LAK on r2SCAN geometries gives SiGe (F-43m) with Al on 3.12% of the Si sites (7.3×10²⁰ cm⁻³) (ordered alloy, periodic array of neutral dopants, at the undoped r2SCAN lattice, no spin-orbit coupling) (remark: the same calculation in HSE06 missed its lab check) an optical effective mass of the holes of 0.340 m_e and a unscreened plasma energy of 1.72 eV.
r2SCAN gives GaN (P63mc) with Cd on 2.08% of the Ga sites (9.2×10²⁰ cm⁻³) (periodic array of neutral dopants, at the undoped r2SCAN lattice, no spin-orbit coupling) (remark: the same calculation in HSE06 missed its lab check; the mass is rough, as the band is strongly mixed) an optical effective mass of the holes of 2.01 m_e and a unscreened plasma energy of 0.793 eV.
HSE06 on r2SCAN geometries gives SiGe (space group F-43m) doped with 7.3×10²⁰ cm⁻³ Ga occupying 3.12% of the Ge sublattice (neutral dopants arranged periodically in an ordered alloy, fixed undoped r2SCAN cell, without spin-orbit interaction) (remark: this method missed its lab check) an optical effective mass of the holes of 0.321 m_e and a unscreened plasma energy of 1.78 eV.
TASK on r2SCAN geometries gives SiGe (space group F-43m) doped with B to 1.5×10²¹ cm⁻³ (6.25% substitution of Si) (neutral dopants arranged periodically in an ordered alloy, fixed undoped r2SCAN cell, without spin-orbit interaction) (remark: the same calculation in HSE06 missed its lab check) an optical effective mass of the holes of 0.321 m_e and a unscreened plasma energy of 2.51 eV.
TASK on r2SCAN geometries gives 4H-SiC (P63mc) with B on 1.56% of the Si sites (7.6×10²⁰ cm⁻³) (periodic array of neutral dopants, site beside 4 C (hexagonal), at the undoped r2SCAN lattice, site symmetry 3m, no spin-orbit coupling) (remark: the same calculation in HSE06 missed its lab check; another form is close in energy, and other methods may prefer it) an optical effective mass of the holes of 1.04 m_e and a unscreened plasma energy of 0.999 eV.
LAK on r2SCAN geometries predicts that SiGe (space group F-43m) doped with 7.3×10²⁰ cm⁻³ In occupying 3.12% of the Ge sublattice (neutral dopants arranged periodically in an ordered alloy, fixed undoped r2SCAN cell, without spin-orbit interaction) (remark: the same calculation in HSE06 missed its lab check) has an optical effective mass of the holes of 0.343 m_e and a unscreened plasma energy of 1.72 eV.
r2SCAN predicts that Si3Ge (P-4m2) with a substitutional Ga concentration of 3.8×10²⁰/cm³ (1.04% of Si lattice sites) (ordered alloy, periodic array of neutral dopants, site beside 2 Si and 2 Ge, at the undoped r2SCAN lattice, site symmetry mm2, no spin-orbit coupling) (remark: the same calculation in HSE06 missed its lab check; another form is close in energy, and other methods may prefer it) has an optical effective mass of the holes of 0.331 m_e and a unscreened plasma energy of 1.25 eV.
LAK on r2SCAN geometries predicts that Si3Ge (P-4m2) with a substitutional Al concentration of 3.8×10²⁰/cm³ (1.04% of Si lattice sites) (ordered alloy, periodic array of neutral dopants, site beside 2 Si and 2 Ge, at the undoped r2SCAN lattice, site symmetry mm2, no spin-orbit coupling) (remark: the same calculation in HSE06 missed its lab check; another form is close in energy, and other methods may prefer it) has an optical effective mass of the holes of 0.355 m_e and a unscreened plasma energy of 1.21 eV.
LAK on r2SCAN geometries predicts that Si3Ge (P-4m2) with a substitutional Al concentration of 7.5×10²⁰/cm³ (6.25% of Ge lattice sites) (neutral dopants arranged periodically in an ordered alloy, fixed undoped r2SCAN cell, without spin-orbit interaction) (remark: the same calculation in HSE06 missed its lab check) has an optical effective mass of the holes of 0.366 m_e and a unscreened plasma energy of 1.68 eV.
r2SCAN gives Si (Fd-3m) with In on 3.12% of the Si sites (1.5×10²¹ cm⁻³) (periodic array of neutral dopants, at the undoped r2SCAN lattice, no spin-orbit coupling) (remark: the same calculation in HSE06 missed its lab check; the mass is rough, as the band is strongly mixed) an optical effective mass of the holes of 0.399 m_e and a unscreened plasma energy of 2.31 eV.
r2SCAN gives SiGe (F-43m) with B on 3.12% of the Ge sites (7.3×10²⁰ cm⁻³) (ordered alloy, periodic array of neutral dopants, at the undoped r2SCAN lattice, no spin-orbit coupling) (remark: the same calculation in HSE06 missed its lab check) an optical effective mass of the holes of 0.321 m_e and a unscreened plasma energy of 1.77 eV.
r2SCAN predicts that SiGe (space group F-43m) doped with 2.2×10²⁰ cm⁻³ B occupying 0.926% of the Si sublattice (neutral dopants arranged periodically in an ordered alloy, fixed undoped r2SCAN cell, without spin-orbit interaction) (remark: the same calculation in HSE06 missed its lab check) has an optical effective mass of the holes of 0.289 m_e and a unscreened plasma energy of 1.02 eV.
LAK on r2SCAN+rVV10 geometries gives 2H-WS2 (P63/mmc) with a substitutional P_S density of 7.7×10²⁰ cm⁻³ (2.08% of the S sublattice) (layered bulk, periodic dopants (q = 0), undoped r2SCAN+rVV10 cell, w/o SOC) (remark: the same calculation in HSE06 missed its lab check) an optical effective mass of the holes of 0.802 m_e and a unscreened plasma energy of 1.15 eV.
r2SCAN on r2SCAN+rVV10 geometries predicts that 2H-WS2 (P63/mmc) with a substitutional Nb_W density of 7.7×10²⁰ cm⁻³ (4.17% of the W sublattice) (layered bulk, periodic dopants (q = 0), undoped r2SCAN+rVV10 cell, w/o SOC) (remark: the same calculation in HSE06 missed its lab check) has an optical effective mass of the holes of 0.806 m_e and a unscreened plasma energy of 1.14 eV.
TASK on r2SCAN geometries predicts that Si3Ge (P-4m2) with Ga on 3.12% of the Ge sites (3.8×10²⁰ cm⁻³) (ordered alloy, periodic array of neutral dopants, at the undoped r2SCAN lattice, no spin-orbit coupling) (remark: the same calculation in HSE06 missed its lab check) has an optical effective mass of the holes of 0.300 m_e and a unscreened plasma energy of 1.32 eV.
TASK on r2SCAN geometries gives SiGe (space group F-43m) doped with 2.2×10²⁰ cm⁻³ Ga occupying 0.926% of the Ge sublattice (neutral dopants arranged periodically in an ordered alloy, fixed undoped r2SCAN cell, without spin-orbit interaction) (remark: the same calculation in HSE06 missed its lab check) an optical effective mass of the holes of 0.266 m_e and a unscreened plasma energy of 1.06 eV.
LAK on r2SCAN geometries gives SiGe (space group F-43m) doped with 3.7×10²⁰ cm⁻³ B occupying 1.56% of the Si sublattice (neutral dopants arranged periodically in an ordered alloy, fixed undoped r2SCAN cell, without spin-orbit interaction) (remark: the same calculation in HSE06 missed its lab check) an optical effective mass of the holes of 0.315 m_e and a unscreened plasma energy of 1.27 eV.
TASK on r2SCAN+rVV10 geometries gives 2H-MoSe2 (P63/mmc) with 6.25% of the Se atoms replaced by As (2.0×10²¹ cm⁻³) (layered bulk, periodic dopants (q = 0), undoped r2SCAN+rVV10 cell, w/o SOC) (remark: the same calculation in HSE06 missed its lab check; the sampled k-points may miss some valleys) an optical effective mass of the holes of 1.06 m_e and a unscreened plasma energy of 1.62 eV.
TASK on r2SCAN+rVV10 geometries gives 2H-MoS2 (P63/mmc) with 12.5% of the Mo atoms replaced by Ta (2.3×10²¹ cm⁻³) (layered bulk, periodic dopants (q = 0), undoped r2SCAN+rVV10 cell, w/o SOC) (remark: the same calculation in HSE06 missed its lab check; the band is ill-defined at some k-points) an optical effective mass of the holes of 0.896 m_e and a unscreened plasma energy of 1.88 eV.
LAK on r2SCAN geometries gives 3C-SiC (F-43m) with Ga on 3.12% of the Si sites (1.5×10²¹ cm⁻³) (periodic array of neutral dopants, at the undoped r2SCAN lattice, no spin-orbit coupling) (remark: the same calculation in HSE06 missed its lab check) an optical effective mass of the holes of 0.748 m_e and a unscreened plasma energy of 1.67 eV.
LAK on r2SCAN geometries predicts that Al-doped 3C-SiC (F-43m) with 3.7% of the Si sites substituted (1.8×10²¹ cm⁻³) (without spin-orbit coupling, periodic arrangement of neutral dopant atoms, undoped bulk r2SCAN cell dimensions) (remark: the same calculation in HSE06 missed its lab check) has an optical effective mass of the holes of 0.795 m_e and a unscreened plasma energy of 1.76 eV.
HSE06 on r2SCAN geometries predicts that Ga-substituted Si3Ge (P-4m2, 4.17% of the Si sublattice, dopant concentration 1.5×10²¹ cm⁻³) (ordered alloy, periodic array of neutral dopants, site beside 2 Si and 2 Ge, at the undoped r2SCAN lattice, site symmetry mm2, no spin-orbit coupling) (remark: this method missed its lab check; another form is close in energy, and other methods may prefer it) has an optical effective mass of the holes of 0.366 m_e and a unscreened plasma energy of 2.38 eV.
r2SCAN predicts that SiGe (F-43m) with B on 0.926% of the Ge sites (2.2×10²⁰ cm⁻³) (ordered alloy, periodic array of neutral dopants, at the undoped r2SCAN lattice, no spin-orbit coupling) (remark: the same calculation in HSE06 missed its lab check) has an optical effective mass of the holes of 0.290 m_e and a unscreened plasma energy of 1.02 eV.
LAK on r2SCAN+rVV10 geometries gives 2H-MoSe2 (P63/mmc) with 12.5% of the Mo atoms replaced by V (2.0×10²¹ cm⁻³) (layered bulk, periodic dopants (q = 0), undoped r2SCAN+rVV10 cell, w/o SOC) (remark: the same calculation in HSE06 missed its lab check; the sampled k-points may miss some valleys) an optical effective mass of the holes of 1.09 m_e and a unscreened plasma energy of 1.60 eV.